First-principles data

Calculations on HgI$_{2}$(s) (layered I41/amd phase, primitive cell with Z = 8) with r²SCAN+rVV10//rev-vdW-DF2 (remark: the same calculation in rev-vdW-DF2 missed its lab check on differences between like compounds; melting and decomposition are ignored) yield a log10 of the vapor pressure in Pa at 25 °C of -1.7, a log10 of the vapor pressure in Pa at 75 °C of 0.4, a log10 of the vapor pressure in Pa at 125 °C of 2.0, a log10 of the vapor pressure in Pa at 175 °C of 3.2 and a temperature giving 1 Torr saturation vapor pressure over the solid of 405 K. Calculations on solid Hf(C6H10NO2)2(OtBu)2 (C6H10NO2 has SMILES CC([O-])=CC(=O)N(C)C) (hypothetical C2/c molecular crystal with 2 formula units in the primitive cell, packing taken from the Ti analog) with r²SCAN-D4//rev-vdW-DF2 (remark: the same calculation in rev-vdW-DF2 missed its lab check on differences between like compounds; melting and decomposition are ignored; this method overstates metal-organics' vapor pressures, on average over tenfold; a very soft mode may overstate the entropy and pressure) yield a log10 of the vapor pressure in Pa at 25 °C of -2.3, a log10 of the vapor pressure in Pa at 75 °C of 1.2, a log10 of the vapor pressure in Pa at 125 °C of 3.7, a log10 of the vapor pressure in Pa at 175 °C of 5.7 and a temperature giving 1 Torr saturation vapor pressure over the solid of 365 K. Calculations on Fe(C$_{6}$H$_{4}$NS)(C$_{5}$H$_{5}$)(s) (orthorhombic molecular crystal, Pnma (No. 62), Z = 4) with r²SCAN-D4//rev-vdW-DF2 (remark: the same calculation in rev-vdW-DF2 missed its lab check on differences between like compounds; melting and decomposition are ignored; this method overstates metal-organics' vapor pressures, on average over tenfold) yield a log10 of the vapor pressure in Pa at 25 °C of -0.5, a log10 of the vapor pressure in Pa at 75 °C of 1.8, a log10 of the vapor pressure in Pa at 125 °C of 3.6, a log10 of the vapor pressure in Pa at 175 °C of 4.9 and a temperature giving 1 Torr saturation vapor pressure over the solid of 356 K. With r²SCAN-D4//rev-vdW-DF2, we obtain for solid Hf2(thd)2(OiPr)6 (molecular crystal, s.g. P$\bar{1}$, 1 formula unit per primitive cell, crystallographic disorder resolved into an ordered model) (remark: the same calculation in rev-vdW-DF2 missed its lab check on differences between like compounds; melting and decomposition are ignored; this method overstates metal-organics' vapor pressures, on average over tenfold; a very soft mode may overstate the entropy and pressure) a log10 of the vapor pressure in Pa at 25 °C of -7.6, a log10 of the vapor pressure in Pa at 200 °C of 3.1, a log10 of the vapor pressure in Pa at 250 °C of 4.8, a log10 of the vapor pressure in Pa at 300 °C of 6.2 and a temperature giving 1 Torr saturation vapor pressure over the solid of 450 K. With rev-vdW-DF2, we obtain for solid In2(C7H17N2O)2(Me)4 (C7H17N2O has SMILES CN(C)CC([O-])CN(C)C) (molecular crystal, s.g. P$\bar{1}$, 1 formula unit per primitive cell, crystallographic disorder resolved into an ordered model) (remark: this method missed its lab check on differences between like compounds; melting and decomposition are ignored; this method overstates metal-organics' vapor pressures, on average over tenfold; a very soft mode may overstate the entropy and pressure; this functional's sublimation energies depend on the pseudopotentials) a log10 of the vapor pressure in Pa at 150 °C of 0.2. With r²SCAN+rVV10//rev-vdW-DF2, we obtain for solid Ti2(iPr-amd)2Cl6 (molecular crystal, space group P21/c, Z = 2 in the primitive cell) (remark: the same calculation in rev-vdW-DF2 missed its lab check on differences between like compounds; melting and decomposition are ignored) a log10 of the vapor pressure in Pa at 25 °C of -3.6, a log10 of the vapor pressure in Pa at 75 °C of -0.6, a log10 of the vapor pressure in Pa at 125 °C of 1.7, a log10 of the vapor pressure in Pa at 175 °C of 3.5 and a temperature giving 1 Torr saturation vapor pressure over the solid of 409 K. Calculations on solid Fe(C5H4F)2 (C5H4F has SMILES Fc1cc[cH-]c1) (molecular crystal, space group P21/c, Z = 4 in the primitive cell) with r²SCAN-D4//rev-vdW-DF2 (remark: the same calculation in rev-vdW-DF2 missed its lab check on differences between like compounds; melting and decomposition are ignored; this method overstates metal-organics' vapor pressures, on average over tenfold) yield a log10 of the vapor pressure in Pa at 0 °C of 0.7, a log10 of the vapor pressure in Pa at 25 °C of 2.0, a log10 of the vapor pressure in Pa at 50 °C of 3.0, a log10 of the vapor pressure in Pa at 100 °C of 4.7 and a temperature giving 1 Torr saturation vapor pressure over the solid of 302 K.